{"formula": "Rb4CuSi2O7", "sg": "P-1", "case": "neutral vacant O site (Va_O) (site 4 of 4), 28-site supercell", "xc": "PBEsol", "remark": "doubtful: the moment doesn't fit the electron count, so bands are partly filled on this k-mesh", "M_tot per cell [Bohr magnetons]": 1.34, "largest local spin magnetic moment μ_spin [Bohr magnetons]": 0.408}
{"formula": "alpha-tellurium dioxide", "sg": "P41212", "case": "Cu substituting for Te (Cu_Te), sublattice concentration 1/16", "xc": "PBEsol", "remark": "doubtful: the moment doesn't fit the electron count, so bands are partly filled on this k-mesh", "M_tot per cell [Bohr magnetons]": 0.556, "largest local spin magnetic moment μ_spin [Bohr magnetons]": 0.070}
{"formula": "ZnIn2SnO6", "sg": "R3", "case": "Bi substituting for Sn (Bi_Sn), sublattice concentration 1/7", "xc": "LDA", "remark": "doubtful: the moment doesn't fit the electron count, so bands are partly filled on this k-mesh", "M_tot per cell [Bohr magnetons]": 0.703, "largest local spin magnetic moment μ_spin [Bohr magnetons]": 0.112}
{"formula": "Sr2TiPbO6", "sg": "P21/c", "case": "N substituting for O (N_O) (site 2 of 3), sublattice concentration 1/24", "xc": "AM05", "M_tot per cell [Bohr magnetons]": 1, "largest local spin magnetic moment μ_spin [Bohr magnetons]": 0.787}
{"formula": "K3Ag3As2", "sg": "R-3m", "case": "Ge substituting for As (Ge_As), sublattice concentration 1/8", "xc": "HSE06", "M_tot per cell [Bohr magnetons]": 1, "largest local spin magnetic moment μ_spin [Bohr magnetons]": 0.249}
{"formula": "Sc3InAl4N8", "sg": "Pm", "case": "O substituting for N (O_N) (site 3 of 8), dopant: O, 6.25%", "xc": "LDA", "remark": "doubtful", "M_tot per cell [Bohr magnetons]": 0.156, "largest local spin magnetic moment μ_spin [Bohr magnetons]": 0.078}
{"formula": "Li3RhH4", "sg": "Cmcm", "case": "Fe substituting for Rh (Fe_Rh), sublattice concentration 1/8", "xc": "PBEsol", "M_tot per cell [Bohr magnetons]": 1, "largest local spin magnetic moment μ_spin [Bohr magnetons]": 0.986}
{"formula": "2H-copper aluminum oxide", "case": "Pd substituting for Al (Pd_Al), sublattice concentration 1/8", "xc": "PBEsol", "remark": "doubtful: the moment doesn't fit the electron count, so bands are partly filled on this k-mesh", "M_tot per cell [Bohr magnetons]": 0.628, "largest local spin magnetic moment μ_spin [Bohr magnetons]": 0.339}
{"formula": "SrNi2F6", "sg": "P-31m", "case": "Fe substituting for Ni (Fe_Ni), sublattice concentration 1/6", "xc": "HLE17", "M_tot per cell [Bohr magnetons]": 14, "largest local spin magnetic moment μ_spin [Bohr magnetons]": 3.717}
{"formula": "Rb2CoSe2", "sg": "Ibam", "case": "neutral vacant Se site (Va_Se), 30-site supercell", "xc": "r2SCAN+rVV10", "remark": "not the ground state", "M_tot per cell [Bohr magnetons]": 16, "largest local spin magnetic moment μ_spin [Bohr magnetons]": 2.424}
{"formula": "RbNiC2N2Br", "sg": "I4/mmm", "case": "neutral vacant Rb site (Va_Rb), 28-site supercell", "xc": "r2SCAN+rVV10", "M_tot per cell [Bohr magnetons]": 3, "largest local spin magnetic moment μ_spin [Bohr magnetons]": 1.534}
{"formula": "magnesium peroxide", "sg": "Pa-3", "case": "Li substituting for Mg (Li_Mg), sublattice concentration 1/16", "xc": "WC", "M_tot per cell [Bohr magnetons]": 0.977, "largest local spin magnetic moment μ_spin [Bohr magnetons]": 0.075}
{"formula": "Ga3As2Sb", "sg": "R3", "case": "neutral vacant Ga site (Va_Ga) (site 1 of 4), 24-site supercell", "xc": "PBE0", "remark": "doubtful", "M_tot per cell [Bohr magnetons]": 0.250, "largest local spin magnetic moment μ_spin [Bohr magnetons]": 0.053}
{"formula": "Sr8AuAs5", "sg": "I-4", "case": "La substituting for Sr (La_Sr) (site 2 of 2), sublattice concentration 1/16", "xc": "PBEsol", "M_tot per cell [Bohr magnetons]": 1}
{"formula": "TiFeSi", "sg": "P-62m", "case": "Ge substituting for Si (Ge_Si) (next to 3 Fe and 6 Ti), sublattice concentration 1/9", "xc": "r2SCAN", "M_tot per cell [Bohr magnetons]": 8.469, "largest local spin magnetic moment μ_spin [Bohr magnetons]": 1.357}
{"formula": "SrZn2F6", "sg": "C2/m", "case": "neutral vacant Zn site (Va_Zn), 36-site supercell", "xc": "BEEF-vdW", "remark": "doubtful", "M_tot per cell [Bohr magnetons]": 1.999}
{"formula": "Co2NiCu3Al6", "sg": "P1", "case": "Li substituting for Cu (Li_Cu) (site 2 of 3), sublattice concentration 1/9", "xc": "r2SCAN", "remark": "doubtful", "M_tot per cell [Bohr magnetons]": 3.713}
{"formula": "Hf2CrN3", "sg": "P-3m1", "case": "Al substituting for Cr (Al_Cr), sublattice concentration 1/8", "xc": "HSE06", "M_tot per cell [Bohr magnetons]": 14.57, "largest local spin magnetic moment μ_spin [Bohr magnetons]": 2.357}
{"formula": "Sr2CaPbTe4", "sg": "P2/m", "case": "neutral Pb vacancy, 32-atom cell", "xc": "LDA", "remark": "doubtful", "M_tot per cell [Bohr magnetons]": 0.444, "largest local spin magnetic moment μ_spin [Bohr magnetons]": 0.047}
{"formula": "kesterite-type CZTSe", "case": "Cr substituting for Sn (Cr_Sn), dopant: Cr, 20%", "xc": "PBEsol", "M_tot per cell [Bohr magnetons]": 2, "largest local spin magnetic moment μ_spin [Bohr magnetons]": 2.344}
{"formula": "stannite copper zinc germanium sulfide", "sg": "I-42m", "case": "vanadium substituting for Zn, sublattice concentration 1/4", "xc": "r2SCAN", "remark": "doubtful: the moment doesn't fit the electron count, so bands are partly filled on this k-mesh", "M_tot per cell [Bohr magnetons]": 2.767, "largest local spin magnetic moment μ_spin [Bohr magnetons]": 2.018}
{"formula": "Mn3B2", "sg": "P4/mbm", "case": "neutral B vacancy, 40-atom cell", "xc": "PBEsol", "remark": "doubtful", "M_tot per cell [Bohr magnetons]": 28.49}
{"formula": "Li2MgTiO4", "sg": "I-4m2", "case": "neutral Li interstitial, 40-atom cell", "xc": "r2SCAN", "remark": "doubtful", "M_tot per cell [Bohr magnetons]": 0.111, "largest local spin magnetic moment μ_spin [Bohr magnetons]": 0.023}
{"formula": "Rb2LiInF6", "sg": "Fm-3m", "case": "neutral vacant Rb site (Va_Rb), 40-site supercell", "xc": "r2SCAN", "M_tot per cell [Bohr magnetons]": 1, "largest local spin magnetic moment μ_spin [Bohr magnetons]": 0.047}